Compound	Space group	experiment	Functional	Result
Zn2NCl	P21	-	r2SCAN	crystallographic density D_x 4.42 g/cm3; E_coh 2.90 eV/atom
monoclinic AuSbI2Br2	C2, no. 5	-	r2SCAN	crystallographic density D_x 5.06 g/cm3; decomposition energy ΔE_d (compound minus competing phases) 44 meV per atom; E_coh 2.23 eV/atom
quartz-type boron arsenate	P3121, no. 152	density = 4.004 g/cm³ (high-pressure trigonal, quartz type, calculated from X-ray cell)	r2SCAN	crystallographic density D_x 4.00 g/cm3; decomposition energy ΔE_d (compound minus competing phases) 30 meV per atom; E_coh 5.20 eV/atom
trigonal molybdenum sulfide selenide (MoSeS)	P3m1, no. 156	-	r2SCAN+rVV10	crystallographic density D_x 5.94 g/cm3; decomposition energy ΔE_d (compound minus competing phases) 44 meV per atom; E_coh 4.74 eV/atom; electronic density of states at the Fermi level N(E_F) 0.05 per eV per atom
rhombohedral lithium lanthanum indium iodide (LiLaIn2I6)	R3, no. 146	-	r2SCAN+rVV10	crystallographic density D_x 4.58 g/cm3; decomposition energy ΔE_d (compound minus competing phases) 70 meV per atom; E_coh 3.11 eV/atom
cubic intermetallic TbNbRu2	Fm-3m, no. 225	-	r2SCAN	crystallographic density D_x 10.83 g/cm3; decomposition energy ΔE_d (compound minus competing phases) 68 meV per atom; electronic density of states at the Fermi level N(E_F) 0.19 per eV per atom
trigonal titanium aluminum nitride (Ti36Al20N21)	P-3m1, no. 164	-	r2SCAN	crystallographic density D_x 4.33 g/cm3; decomposition energy ΔE_d (compound minus competing phases) 25 meV per atom; E_coh 5.74 eV/atom; electronic density of states at the Fermi level N(E_F) 0.37 per eV per atom
tetragonal lithium copper aluminum phosphide (Li2CuAlP2)	I-42d, no. 122	-	r2SCAN	crystallographic density D_x 3.09 g/cm3; decomposition energy ΔE_d (compound minus competing phases) 32 meV per atom; E_coh 3.55 eV/atom
trigonal ErGeNbO6	P312, no. 149	-	r2SCAN	crystallographic density D_x 6.62 g/cm3; decomposition energy ΔE_d (compound minus competing phases) 90 meV per atom
Ni5O2(OH)6	Im-3m	-	r2SCAN	crystallographic density D_x 5.05 g/cm3; decomposition energy ΔE_d (compound minus competing phases) 125 meV per atom; E_coh 4.15 eV/atom
monoclinic LiAs3O4Cl2	Cc, no. 9	-	r2SCAN+rVV10	crystallographic density D_x 3.80 g/cm3; E_coh 3.86 eV/atom
CaGe2O5	Pbam	CaGe2O5 (phase not stated): density = 4.86 g/cm³	r2SCAN	crystallographic density D_x 5.08 g/cm3; decomposition energy ΔE_d (compound minus competing phases) -12 meV per atom; E_coh 5.29 eV/atom